Simulation summary

AgIn3As2S2 (P-4m2) was studied in DFT (PBEsol), where its bulk modulus K equals 59 GPa.